Calculated properties

perovskite SrZrO<sub>3</sub> with 4 Zr replaced by Hf in a supercell of 8 formula units, single SQS cell, stress σ = 0, SG P-1, pseudocubic setting with a ≤ b ≤ c / PBEsol on r²SCAN+rVV10 geometries (remark: not checked against measurements) / mean Born dynamical charge of strontium in the a direction: 2.46 e / average Sr Born charge Z* parallel to b: 2.52 e / mean Z*<sub>cc</sub>(Sr): 2.52 e / mean Born dynamical charge of zirconium in the a direction: 5.88 e / average Zr Born charge Z* parallel to b: 5.87 e / mean Z*<sub>cc</sub>(Zr): 5.87 e
perovskite SrHfO3 with 1 Ce for Hf in 8 formula units, stress-free, space group P-1, pseudocubic axes a ≤ b ≤ c / PBEsol on r²SCAN+rVV10 geometries (remark: not checked against measurements) / mean Born dynamical charge of strontium in the a direction: 2.46 e / average Sr Born charge Z* parallel to b: 2.53 e / mean Z*<sub>cc</sub>(Sr): 2.52 e / mean Born dynamical charge of hafnium in the a direction: 5.76 e / average Hf Born charge Z* parallel to b: 5.77 e / mean Z*<sub>cc</sub>(Hf): 5.74 e
SrZrO<sub>3</sub> (perovskite, 8 f.u.) with Bi-for-Sr substitution (×2) and Sr vacancy (×1), lowest in energy of the configurations tested, no applied stress, space group Pm, referred to pseudocubic axes a ≤ b ≤ c / PBEsol on r²SCAN+rVV10 geometries (remark: not checked against measurements) / mean Born dynamical charge of strontium in the a direction: 2.51 e / average Sr Born charge Z* parallel to b: 2.57 e / mean Z*<sub>cc</sub>(Sr): 2.61 e / mean Born dynamical charge of bismuth in the a direction: 5.04 e / average Bi Born charge Z* parallel to b: 3.40 e / mean Z*<sub>cc</sub>(Bi): 4.24 e